Calculations on CaLaPdPt (Amm2, no. 38) with r²SCAN yield a reflectance (450 nm) of 46 %, a reflectance (550 nm) of 46 %, a reflectance (633 nm) of 45 % and a reflectance (650 nm) of 45 %.
Calculations on La3MgO (Cmmm) with r2SCAN+rVV10 yield a reflectance (450 nm) of 59 %, a reflectance (550 nm) of 66 %, a reflectance (633 nm) of 64 % and a reflectance (650 nm) of 64 %.
Calculations on Ta2Ni (Fmmm, no. 69) with r²SCAN yield a reflectance (450 nm) of 51 %, a reflectance (550 nm) of 62 %, a reflectance (633 nm) of 65 % and a reflectance (650 nm) of 65 %.
With r²SCAN, we obtain for MgIn5Sn (P4/mmm) a reflectance (450 nm) of 84 %, a reflectance (550 nm) of 86 %, a reflectance (633 nm) of 86 % and a reflectance (650 nm) of 86 %.
With r²SCAN, we obtain for SnP3 (tin triphosphide) (R-3m, no. 166) a reflectance (450 nm) of 46 %, a reflectance (550 nm) of 40 %, a reflectance (633 nm) of 39 % and a reflectance (650 nm) of 37 %.
Calculations on CoInAs (Pmn2_1, no. 31) with r²SCAN yield a reflectance (450 nm) of 54 %, a reflectance (550 nm) of 53 %, a reflectance (633 nm) of 53 % and a reflectance (650 nm) of 53 %.
Calculations on BaZnSbF (P4/nmm, no. 129) with r²SCAN yield a reflectance (450 nm) of 47 %, a reflectance (550 nm) of 35 %, a reflectance (633 nm) of 32 % and a reflectance (650 nm) of 31 %.
Calculations on PdCu3Au3 (R-3, no. 148) with r²SCAN yield a reflectance (450 nm) of 52 %, a reflectance (550 nm) of 59 %, a reflectance (633 nm) of 63 % and a reflectance (650 nm) of 63 %.
Calculations on Co3Ni (P63/mmc) with r²SCAN yield a reflectance (450 nm) of 68 %, a reflectance (550 nm) of 71 %, a reflectance (633 nm) of 70 % and a reflectance (650 nm) of 69 %.
With r²SCAN, we obtain for Pd3AuSb (C2/c, no. 15) a reflectance (450 nm) of 48 %, a reflectance (550 nm) of 55 %, a reflectance (633 nm) of 59 % and a reflectance (650 nm) of 60 %.
With r²SCAN, we obtain for Sc4Au3Sn (R-3m, no. 166) a reflectance (450 nm) of 43 %, a reflectance (550 nm) of 38 %, a reflectance (633 nm) of 37 % and a reflectance (650 nm) of 38 %.
Calculations on Ca2Au7Al3 (P2/m, no. 10) with r²SCAN yield a reflectance (450 nm) of 50 %, a reflectance (550 nm) of 67 %, a reflectance (633 nm) of 75 % and a reflectance (650 nm) of 76 %.
Calculations on Hg2AuInS4 (I-42m) with r2SCAN+rVV10 yield a reflectance (450 nm) of 25 %, a reflectance (550 nm) of 29 %, a reflectance (633 nm) of 28 % and a reflectance (650 nm) of 27 %.
Calculations on Sc3RhPt3 (R-3, no. 148) with r²SCAN yield a reflectance (450 nm) of 44 %, a reflectance (550 nm) of 50 %, a reflectance (633 nm) of 55 % and a reflectance (650 nm) of 56 %.
With r²SCAN, we obtain for Sc4AuAsSe2 (P2/m, no. 10) a reflectance (450 nm) of 33 %, a reflectance (550 nm) of 35 %, a reflectance (633 nm) of 39 % and a reflectance (650 nm) of 38 %.
Calculations on Zr3BP (Cmcm, no. 63) with r²SCAN yield a reflectance (450 nm) of 45 %, a reflectance (550 nm) of 48 %, a reflectance (633 nm) of 51 % and a reflectance (650 nm) of 51 %.
Calculations on Mg10Zn3Ga3 (P-62m, no. 189) with r²SCAN yield a reflectance (450 nm) of 82 %, a reflectance (550 nm) of 83 %, a reflectance (633 nm) of 81 % and a reflectance (650 nm) of 81 %.
With r²SCAN, we obtain for D03 Fe3Co (Fm-3m, no. 225) a reflectance (450 nm) of 54 %, a reflectance (550 nm) of 56 %, a reflectance (633 nm) of 57 % and a reflectance (650 nm) of 57 %.
With r²SCAN, we obtain for YHfCu10 (Pmmm, no. 47) a reflectance (450 nm) of 51 %, a reflectance (550 nm) of 59 %, a reflectance (633 nm) of 65 % and a reflectance (650 nm) of 66 %.
With r²SCAN, we obtain for Ti3Zn4Al2 (C2/m, no. 12) a reflectance (450 nm) of 39 %, a reflectance (550 nm) of 43 %, a reflectance (633 nm) of 48 % and a reflectance (650 nm) of 49 %.
Calculations on Pd2Au3Sn2 (C2/m, no. 12) with r²SCAN yield a reflectance (450 nm) of 53 %, a reflectance (550 nm) of 63 %, a reflectance (633 nm) of 69 % and a reflectance (650 nm) of 70 %.
With r²SCAN, we obtain for ZrIrPdZn (F-43m, no. 216) a reflectance (450 nm) of 42 %, a reflectance (550 nm) of 41 %, a reflectance (633 nm) of 47 % and a reflectance (650 nm) of 49 %.
With r²SCAN, we obtain for MgNiSn (Pnma) a reflectance (450 nm) of 42 %, a reflectance (550 nm) of 41 %, a reflectance (633 nm) of 49 % and a reflectance (650 nm) of 51 %.
With r²SCAN, we obtain for LaCo2Ga (R-3m) a reflectance (450 nm) of 51 %, a reflectance (550 nm) of 56 %, a reflectance (633 nm) of 58 % and a reflectance (650 nm) of 59 %.
With r²SCAN, we obtain for RhInGa3 (P1, no. 1) a reflectance (450 nm) of 58 %, a reflectance (550 nm) of 60 %, a reflectance (633 nm) of 62 % and a reflectance (650 nm) of 62 %.
Calculations on Co2SbTe2 (P6_3/mmc, no. 194) with r2SCAN+rVV10 yield a reflectance (450 nm) of 50 %, a reflectance (550 nm) of 44 %, a reflectance (633 nm) of 48 % and a reflectance (650 nm) of 50 %.
With r²SCAN, we obtain for YPt6Cu6 (Immm, no. 71) a reflectance (450 nm) of 57 %, a reflectance (550 nm) of 60 %, a reflectance (633 nm) of 62 % and a reflectance (650 nm) of 63 %.
With r²SCAN, we obtain for Mn2MoAl (P4/mmm, no. 123) a reflectance (450 nm) of 51 %, a reflectance (550 nm) of 48 %, a reflectance (633 nm) of 47 % and a reflectance (650 nm) of 47 %.
With r²SCAN, we obtain for Pd8Al2Se (C2/m, no. 12) a reflectance (450 nm) of 48 %, a reflectance (550 nm) of 53 %, a reflectance (633 nm) of 55 % and a reflectance (650 nm) of 55 %.
Calculations on Ba2Zn3In5 (P-4m2, no. 115) with r²SCAN yield a reflectance (450 nm) of 60 %, a reflectance (550 nm) of 58 %, a reflectance (633 nm) of 60 % and a reflectance (650 nm) of 61 %.
With r²SCAN, we obtain for YScZn6 (P4/mmm, no. 123) a reflectance (450 nm) of 56 %, a reflectance (550 nm) of 54 %, a reflectance (633 nm) of 51 % and a reflectance (650 nm) of 51 %.
With r²SCAN, we obtain for Ba2LaRh (R3m, no. 160) a reflectance (450 nm) of 44 %, a reflectance (550 nm) of 44 %, a reflectance (633 nm) of 46 % and a reflectance (650 nm) of 46 %.